DFT results

a free-standing (010) film of 6 cation layers cut from polar orthorhombic (Pca21) ZrO2, polar axis c, with 1 H2O taken up on each face per 27 Å² cell by HSE06 on r²SCAN+rVV10 geometries (remark: not checked against measurements; sensitive to the arrangement of H) => magnitude of the difference between its faces' vacuum levels 0.00 eV, change in ionisation energy from the bare film (from the bulk band edge, mean of both faces) -0.70 eV
a free-standing (100) film of 6 cation layers cut from brookite (Pbca) TiO2, indexed on a 9.2 × 5.4 × 5.1 Å cell, with 1 × (O replaced by NH) on each face per 28 Å² cell by r²SCAN+rVV10 (remark: not checked against measurements; sensitive to the arrangement of H) => magnitude of the difference between its faces' vacuum levels 0.01 eV, change in ionisation energy from the bare film (from the bulk band edge, mean of both faces) -1.06 eV
freestanding (-111)-oriented monoclinic HfO2 (P21/c) thin film with a thickness of 2 cation layers, 4 H2O adsorbed on each surface per 44 Å² cell by LDA on r²SCAN+rVV10 geometries (remark: not checked against measurements; some molecules are loosely bound and turn easily; sensitive to the arrangement of H) => magnitude of the difference between its faces' vacuum levels 0.00 eV
substrate-free Hf0.5Zr0.5O2 film 8 cation layers thick, cut parallel to the (112) plane of the tetragonal P42/nmc crystal, top and bottom each with 3 NH instead of O per 37 Å² cell, alternating atomic layers of Hf and Zr, (hkl) in the 3.6 × 3.6 × 5.2 Å setting by PBEsol on r²SCAN+rVV10 geometries (remark: not checked against measurements; sensitive to the arrangement of H) => magnitude of the difference between its faces' vacuum levels 0.01 eV
freestanding Ga2O3 membrane with (-201) faces and 6 cation layers, taken from the β polymorph (C2/m), indexed on a 12.2 × 3.0 × 5.8 Å cell, 2×1 cell, with 2 × (O replaced by NH) on each face per 45 Å² cell by r²SCAN+rVV10 (remark: not checked against measurements; sensitive to the arrangement of H) => magnitude of the difference between its faces' vacuum levels 0.01 eV, change in ionisation energy from the bare film (from the bulk band edge, mean of both faces) -1.33 eV
theta-Al2O3 (001) slab model (space group C2/m, 6 cation layers, no substrate), Miller indices referred to a 11.8 × 2.9 × 5.6 Å cell, 2×1 surface cell, 2 NH3 adsorbed per 34 Å² cell on each surface by PBEsol on r²SCAN+rVV10 geometries (remark: not checked against measurements; sensitive to the arrangement of H) => magnitude of the difference between its faces' vacuum levels 0.00 eV